With rev-vdW-DF2 on r2SCAN+rVV10 geometries, we obtain for one triplet O2 molecule in amorphous SiOₓ with x = 1.75 (modelled as Si40O70) (at one cell's bottleneck, in a ring of 7 Si and 6 O atoms, centred 2.34 Å from the nearest atom of the undisturbed glass, closest contact O to O 2.63 Å) (remark: not checked against measurements; the glass is a bond-switching model; the search can miss sites where the gas takes an electron or reacts) an energy barrier for permeation from the gas phase to the highest saddle point on the most favourable path through the glass of 0.34 eV and a migration barrier from the lowest-energy site to the highest saddle point on the most favorable path through the glass of 0.57 eV.
Calculations on one NO molecule in amorphous SiO2 (densified) (at one cell's bottleneck, in a ring of 10 Si and 10 O atoms, centred 2.04 Å from the nearest atom of the undisturbed glass, closest contact N to O 2.23 Å) with PBE0-D3(BJ) on r2SCAN+rVV10 geometries (remark: not checked against measurements; the glass is a bond-switching model; the search can miss sites where the gas takes an electron or reacts) yield an energy barrier for permeation from the gas phase to the highest saddle point on the most favourable path through the glass of 1.72 eV and a migration barrier from the lowest-energy site to the highest saddle point on the most favorable path through the glass of 1.74 eV.